Computed values

Formula & Space group & Method & DOS at the Fermi level [per eV per atom] \\
\hline
tetragonal YPd$_5$Ag$_2$ & I4/mmm & r²SCAN & 0.33 \\
Co2Ni9Ga & P4/mmm & r²SCAN & 0.73 \\